{"compound": "monoclinic β polymorph of Ga2O3 (C2/m) with O-site I doping (site fraction 5.56%, dopant density 3.2×10²¹/cm³)", "system": "periodic array of neutral dopants, site next to 3 Ga (1 tetrahedral), undoped r2SCAN lattice, no SOC", "method": "LAK on r2SCAN geometries", "remark": "the same calculation in HSE06 missed its lab check", "a-axis optical mass m*_opt (undoped host, rigid bands, same electron concentration) [mₑ]": 0.614, "electron optical effective mass along b from the rigid bands of the pristine host at equal carrier density [mₑ]": 0.578, "optical mass for E ⊥ ab in the rigid-band model of the undoped crystal at matched electron density [mₑ]": 0.570}